zinc-blende AsGa (F-43m, cubic), Hf_Ga, charge 0, spin 1/2, about D2 symmetry, nucleus: As with 3 Ga at 2.45 to 2.46 Å and 1 Hf at 2.58 Å, 2.58 Å from the atom with the most spin, mean of 4 alike
functional: DD-PBE0 on HSE06 geometries
quadrupole coupling constant e²qQ/h of ⁷⁵As: -104 MHz
local spin population from Voronoi analysis: 0.027 electrons